vdW-DF-cx predicts that GaAlAs$_{2}$ (gallium aluminum arsenide) [No. 8] has a mean electron effective mass of 0.07 m_e.
DFT-r2SCAN predicts that NaLaHf2O6 [I-42m] (remark: doubtful) has a mean electron effective mass of 1.25 m_e.
DFT-PBEsol gives Sr2HfTiO6 [I4/m] (remark: doubtful) a mean electron effective mass of 0.78 m_e.
DFT-PBE predicts that MgZn$_{3}$F$_{8}$ (magnesium zinc fluoride) [No. 71] has a mean electron effective mass of 0.47 m_e.
DFT-PBE predicts that BrCl$_{5}$K$_{6}$ [No. 65] has a mean electron effective mass of 0.38 m_e.
DFT-PBEsol predicts that O$_{4}$SiSn [No. 12] (biaxially strained by +2% in the (100) plane) has a mean electron effective mass of 0.56 m_e.
DFT-PBE gives PbZn5S3Se3 [P3m1] (on the lattice of CdZn5S3Se3) a mean electron effective mass of 0.83 m_e.
PW91 gives CdS$_{3}$Se$_{3}$Zn$_{5}$ [No. 8] (biaxially strained by -1.5% in the (100) plane) a mean electron effective mass of 0.14 m_e.
DFT-r2SCAN predicts that a sheet of In2SeS has a mean electron effective mass of 0.23 m_e.
Experimentally, CSi (alpha, wurtzite, P63mc) has an electron mass of 0.6 m_e (300 K). GLLB-SC predicts that 8H-CSi [No. 186] has a mean electron effective mass of 0.39 m_e.
SCAN predicts that SnPb$_{3}$O$_{4}$ (tin lead oxide) [No. 107] (biaxially strained by -1.2% in the (001) plane) has a mean electron effective mass of 0.32 m_e.
PBE+D3(BJ) predicts that Cu$_{2}$GaAlTe$_{4}$ (copper gallium aluminum telluride) [No. 82] has a mean electron effective mass of 0.05 m_e.